{"formula": "WO3", "sg": "P4/mmm", "case": "neutral O interstitial, under +2% of biaxial strain in the (001) plane, 32-atom cell", "xc": "WC", "remark": "doubtful: the moment doesn't fit the electron count, so bands are partly filled on this k-mesh", "calculated widest gap near the Fermi level [eV]": 0.332, "calculated gap between filled and empty levels [eV]": 0.000, "experiment": "undoped WO3 (phase not stated): band gap 2.8 eV (indirect, approximate)"}
{"formula": "orthorhombic ordered W0.5Mo0.5Te2", "sg": "#31", "case": "2D sheet, thickness of 2 layers", "xc": "r2SCAN+rVV10", "cleavage energy [J/m²]": 0.34}
{"formula": "cubic GaMgRuZr(110) surface", "sg": "#216", "case": "6.8 Å thick film", "xc": "GGA-PBEsol", "work function [eV]": 4.04}
{"formula": "CdI2-type hafnium(IV) sulfide", "case": "Sb atom occupying a Hf lattice site, doped at 1 in 9, biaxially strained by +3% in the (0001) plane", "xc": "LDA", "remark": "doubtful: it includes the strain energy of another functional's geometry", "substitution energy [eV]": 4.36}
{"formula": "orthorhombic CrAs (chromium monoarsenide)", "sg": "#62", "case": "(100) surface plane, 8.4 Å thick film", "xc": "r²SCAN", "remark": "doubtful: the cells may differ in a second way, such as a distortion that only some of them made, so their differences needn't come from the stated change", "density of states within about 0.2 eV of the Fermi level [states/eV per atom]": 0.484, "spin polarisation near the Fermi level [%]": 64.37, "largest spin moment on one atom [μB]": 3.401}
{"formula": "rhombohedral CTiZr(11-20) surface", "sg": "#160", "case": "6.4 Å thick film", "xc": "PW91", "remark": "doubtful: it includes the strain energy of another functional's geometry", "surface energy [J/m²]": 2.64}
{"formula": "cubic SnS2 (stannic sulfide)", "sg": "#227", "xc": "PBE+D3", "remark": "doubtful: it includes the strain energy of another functional's geometry", "formation energy [eV per atom]": -0.49, "experiment": "SnS2 (P-3m1): formation enthalpy -167 kJ/mol (298 K)"}
{"formula": "GeSi2N4", "sg": "P21/m", "case": "(010) surface, 7.5 Å film", "xc": "PET-OMAD-S (machine-learned potential)", "surface energy [J/m²]": 2.55}
{"formula": "orthorhombic ordered Zr0.5Ti0.5Si", "sg": "#26", "xc": "GGA-PBEsol", "volume [Å³ per atom]": 16.0}
{"formula": "NaTl", "sg": "Pm-3m", "xc": "vdW-DF2", "density of states within about 0.2 eV of the Fermi level [states/eV per atom]": 0.546, "mean Fermi velocity [10⁵ m/s]": 9.336}
{"formula": "orthorhombic ordered Hf0.5Zr0.5O2(010) surface", "sg": "#59", "case": "3.5 Å thick film", "xc": "LDA", "mean distance to the nearest neighbour [Å]": 1.970, "distance between the film's outermost nuclei [Å]": 1.887, "shortest distance between two atoms [Å]": 1.960}
{"formula": "tetragonal CdS3Zn2(100) surface", "sg": "#119", "case": "5.9 Å thick film", "xc": "HSE06@PBE", "calculated smallest direct gap [eV]": 2.989}